DFT results

crystal	space group	case	experiment	theory	remark	result
BaSnF₆ (barium hexafluorostannate)	R-3m	-	-	HSE	-	computed min. direct gap 7.504 eV
AlB₂P₂As	I-4m2	-1.5% biaxial strain in the (100) plane	-	PBEsol+D3(BJ)+SOC	-	computed min. direct gap 0.384 eV
Al₂Se₂S	Cm	on the lattice of Ga2Se2S	-	RS-DDH	-	computed min. direct gap 3.356 eV
Lu3O4Br	P4/mmm	-	-	TASK	-	computed min. direct gap 3.278 eV
alpha-mercury(II) sulfide	-	-1.5% biaxial strain in the (10-10) plane	unstrained HgS (P3121): band gap = 2.0 eV (red form)	rev-vdW-DF2	doubtful: two programs disagree under rev-vdW-DF2	computed min. direct gap 1.295 eV
HfTiSi2S8	I-4m2	-2.25% uniaxial strain along [100]	-	PBE0	-	computed min. direct gap 2.819 eV
TlHPbF6	P1	-	-	r²SCAN	-	computed min. direct gap 2.205 eV
CsHSe	P2₁/m	-	-	r²SCAN+D3(BJ)-ATM	-	computed min. direct gap 3.229 eV
Hf2CN4	P-3m1	-	-	HSE	-	computed min. direct gap 3.837 eV; hole effective mass (harmonic mean over directions) 1.306 m_e
ordered Mg₀.₅Hg₀.₅O	R-3m	+2.4% uniaxial strain along [0001]	-	mBJ	-	computed min. direct gap 3.244 eV
ScCdInO₄	R3m	-	-	SCAN0	-	computed min. direct gap 3.681 eV
beta-gallium sesquioxide	C2/m	-2% uniaxial strain along [010]	unstrained Ga2O3 (β, C2/m): smallest direct gap = 4.9 eV (ARPES)	WC	-	computed min. direct gap 2.108 eV